DFT results

We ran one-shot HSE06 on r2SCAN+rVV10 orbitals and geometries on a free-standing (112) slab of tetragonal (P42/nmc) Hf0.5Zr0.5O2 with 8 cation layers (indexed on a 3.6 × 3.6 × 5.2 Å cell, Hf and Zr in alternate planes, at -3% biaxial strain, bare) (remark: not checked against measurements; the film left that phase as it relaxed, and what it became depends on the search; the k-mesh can miss a band edge) and found that its ionisation energy (mean of both faces) is 6.90 eV, its average electron affinity (EA) of the top and bottom surfaces is 2.25 eV and its computed bandgap energy (counting any surface states) is 4.7 eV.

When a substrate-free ZrO2 film 2 cation layers thick, cut parallel to the (100) plane of the cubic Fm-3m crystal (bare, held to its symmetry) is calculated with HSE06 on r2SCAN+rVV10 geometries (remark: not checked against measurements; keeps its phase only while its symmetry is held; the k-mesh can miss a band edge), the ionisation energy (mean of both faces) is 8.02 eV, the average electron affinity (EA) of the top and bottom surfaces is 5.65 eV and the computed bandgap energy (counting any surface states) is 2.4 eV.

We ran r2SCAN+rVV10 on a free-standing (100) film of 4 cation layers cut from polar orthorhombic (Pca21) HfO2 (polar axis c, with 2 × (O replaced by 2 F) on each face per 25 Å² cell) (remark: the same calculation in HSE06 missed its lab check; the k-mesh can miss a band edge) and found that its average bulk-referenced IP of the two surfaces is 9.48 eV.

We ran one-shot HSE06 on r2SCAN+rVV10 orbitals and geometries on a free-standing (001)-oriented anatase TiO2 film (I41/amd, 5 cation layers thick) (bare) (remark: this method missed its lab check; the k-mesh can miss a band edge) and found that its average bulk-referenced IP of the two surfaces is 7.92 eV.